Crystal  System  Functional  Remark  Highest ν_harm [cm⁻¹]
Sc(C3H2O4)(H2O)4⁺ (aq)  octahedral, singlet, ligand bound by 2 carboxyl O; ligand, in any protonation state: malonate  B3LYP-D4/C-PCM with no outer waters  -  3827
aqueous [Al(C2H3O3)(H2O)4]²⁺  octahedral, singlet, ligand bound by 1 alcohol OH and 1 carboxyl O, protonated at coordinated alcohol O; ligand, in any protonation state: glycolate  B3LYP-D4/C-PCM with no outer waters  -  3799
[AuCl(H2O)] in aqueous solution  linear, singlet  B3LYP-D4/C-PCM with no outer waters  -  3785
[Ti(C3H3O4)2(OH)2(H2O)] in aqueous solution  distorted octahedral, singlet, ligand bound by 3 carboxyl O, protonated at carboxyl O ×2; ligand, in any protonation state: malonate  B3LYP-D4/C-PCM with no outer waters  -  3823
aqueous [Ru(C7H5O2)(H2O)5]²⁺  octahedral, doublet, ligand bound by 1 carboxyl O; ligand, in any protonation state: benzoate  B3LYP-D4/C-PCM with no outer waters  -  3788
Mn(NO3)(H2O)5⁺ (aq)  octahedral, sextet, ligand bound by 1 O; ligand, in any protonation state: nitrate  B3LYP-D4/C-PCM with no outer waters  -  3832
[GeF4(H2O)2] in aqueous solution  octahedral, singlet  B3LYP-D4/C-PCM with no outer waters  -  3771
[Ge(C2H4NO2)(OH)3] in aqueous solution  trigonal bipyramidal, singlet, ligand bound by 1 O on N and 1 carbonyl O, protonated at amide N; ligand, in any protonation state: acetohydroxamate  B3LYP-D4/C-PCM with no outer waters  -  3801
aqueous-phase [InBr(H2O)5]2+  octahedral, singlet  B3LYP-D4/C-PCM with no outer waters  -  3795
[W(OH)4(H2O)2] in aqueous solution  distorted octahedral, triplet  B3LYP-D4/C-PCM with no outer waters  -  3812
[Hf(C4H3O6)(OH)(H2O)3] in aqueous solution  capped octahedral, singlet, ligand bound by 1 alcohol O and 2 carboxyl O, protonated at alcohol O; ligand, in any protonation state: L-tartrate  B3LYP-D4/C-PCM with no outer waters  -  3833
VCl2(OH)(H2O)3⁺ (aq)  octahedral, doublet  B3LYP-D4/C-PCM with no outer waters  -  3793
aqueous [Sn(C3H2O4)(OH)2(H2O)2]  octahedral, singlet, ligand bound by 2 carboxyl O; ligand, in any protonation state: malonate  B3LYP-D4/C-PCM with no outer waters  -  3793
aqueous [Co(C2H4O7P2)(H2O)3]⁻ ion  octahedral, quintet, ligand bound by 1 alcohol O and 2 phosphoryl O, protonated at phosphoryl O; ligand, in any protonation state: 1-hydroxyethane-1,1-diphosphonate  B3LYP-D4/C-PCM with no outer waters  a ligand is largely a radical, so the oxidation state is only formal  3829
[VO(C2H3O2)(OH)2(H2O)] in aqueous solution  distorted octahedral, singlet, ligand bound by 2 carboxyl O; ligand, in any protonation state: acetate  B3LYP-D4/C-PCM with no outer waters  -  3837
aqueous-phase [Pt(NH3)3(H2O)]2+  square planar, singlet  B3LYP-D4/C-PCM with no outer waters  -  3778